First-principles data

| crystal | space group | functional | K$_0$ [GPa] |
|---|---|---|---|
| Co$_2$Si(P$_2$O$_7$)$_2$ | C2/c | r2SCAN+U | 73 |
| ScInSe$_2$ | R$\bar{3}$m | r2SCAN meta-GGA | 45 |
| SiTeS | P2$_1$/c | r2SCAN+D4 | 13 |
| Fe$_5$Co$_4$Ge | C2/m | r2SCAN meta-GGA | 185 |
| Ti$_7$Co$_{16}$Ge$_8$Bi | Fm$\bar{3}$m | r2SCAN meta-GGA | 186 |
| Sc3SbTe2 | Immm | r2SCAN meta-GGA | 67 |
| α-cobalt(II) metavanadate | - | r2SCAN+U+rVV10 | 100 |
| Ca$_{10}$AlTi$_8$TaSi$_{10}$O$_{50}$ | P$\bar{1}$ | r2SCAN meta-GGA | 134 |
| Na$_2$Nb$_4$O$_{11}$ | Cc | r2SCAN meta-GGA | 132 |
| In$_2$HfS$_3$ | P2$_1$/m | r2SCAN+rVV10 | 27 |
| samarium sesquitelluride | Immm | r2SCAN+rVV10 | 33 |
| Ni$_3$Cu$_2$Al | P$\bar{3}$m1 | GGA-PBEsol | 192 |
| Er2Rh2Th2HfO12 | C2/m | r2SCAN meta-GGA | 189 |
| RbGaSn3 | I4mm | r2SCAN+rVV10 | 40 |
| Ba$_2$VSe$_4$ | P2$_1$/m | r2SCAN meta-GGA | 27 |
| B1 yttrium(III) nitride | - | r2SCAN meta-GGA | 170 |
| RbZnBr$_3$ | P2$_1$ | r2SCAN meta-GGA | 9 |
| TaNiGe | Pnma | GGA-PBEsol | 221 |
| LaMgI$_5$ | Cmcm | r2SCAN+rVV10 | 18 |
| CrAg20Au15 | Pmm2 | r2SCAN meta-GGA | 122 |
| Sc$_3$MgIn$_4$ | P4/mmm | r2SCAN meta-GGA | 68 |
| Y$_3$ZnSi$_2$ | Pnma | r2SCAN meta-GGA | 77 |
| PtAs | P$\bar{3}$m1 | r2SCAN meta-GGA | 132 |
| SrPd3Ga2 | P6/mmm | r2SCAN meta-GGA | 111 |